{"formula": "Br1 H1 Hf1 Se1", "sg": "R3m, #160", "case": "two-dimensional crystal, 1 ML", "xc": "BEEF-vdW", "remark": "doubtful", "ionization potential [eV]": 6.40}
{"formula": "CaMg5P4", "sg": "P-3m1", "case": "(11-20) surface, 4.2 Å film", "xc": "HSE12s", "ionization potential [eV]": 4.87}
{"formula": "Hg3 Se2 Te2 Zn1", "sg": "R3m, #160", "case": "(11-20) surface plane, 8.8 Å slab", "xc": "AM05", "ionization potential [eV]": 5.19}
{"formula": "Na1 Rh1 S2", "sg": "P-3m1, #164", "case": "(11-20) surface plane, 9.0 Å slab", "xc": "rSCAN", "ionization potential [eV]": 4.87}
{"formula": "Cs3Rb2I5", "case": "(100) film, about 8 Å thick ({211} on the underlying cubic axes), with K for the outermost Cs", "xc": "HSE", "ionization potential [eV]": 5.71}
{"formula": "LaCoSb2", "sg": "P4/nmm", "case": "(100) surface, 4.3 Å film", "xc": "r²SCAN", "ionization potential [eV]": 4.39}
{"formula": "Pb5 S4 Se2 Sn1", "sg": "P-3m1, #164", "case": "(10-10) surface plane, 10.9 Å slab", "xc": "HSE", "ionization potential [eV]": 5.02}
{"formula": "N2 S2 Si1 V2", "sg": "P-6m2, #187", "case": "(11-20) surface plane, 6.0 Å slab", "xc": "GGA-PBEsol", "ionization potential [eV]": 5.53}
{"formula": "Ga1 In1 Se1 Te1", "sg": "P63mc, #186", "case": "two-dimensional crystal, 2-layer stack", "xc": "HISS+SOC", "remark": "doubtful", "ionization potential [eV]": 6.26}
{"formula": "Br2 Li1 Rb1", "sg": "Immm, #71", "case": "(100) surface plane, 10.7 Å slab", "xc": "HSE12s", "ionization potential [eV]": 6.79}
{"formula": "N2 O1 Ta1 Y1", "sg": "Pmc21, #26", "case": "(010) surface plane, 12.2 Å slab", "xc": "GGA-PBEsol", "ionization potential [eV]": 5.19}
{"formula": "RbBS3", "sg": "P21/c", "case": "(001) surface, 11.2 Å film", "xc": "r²SCAN+D3(BJ)", "ionization potential [eV]": 5.11}
{"formula": "Cu2 S4 Si1 Sr1", "sg": "I-42m, #121", "case": "(100) surface plane, 9.2 Å slab", "xc": "GGA-PBEsol", "ionization potential [eV]": 4.90}
{"formula": "Ag1 Br2 Cs1", "sg": "P4/nmm, #129", "case": "(001) surface plane, 10.1 Å slab", "xc": "HSE", "ionization potential [eV]": 5.84}
{"formula": "Ca4 S5 Sr1", "sg": "C2/m, #12", "case": "(110) surface plane, 11.4 Å slab", "xc": "GGA-PBEsol", "ionization potential [eV]": 4.57}
{"formula": "Al5 As2 P3", "sg": "C2, #5", "case": "(100) surface plane, 17.6 Å slab", "xc": "DFT-LDA", "ionization potential [eV]": 5.31}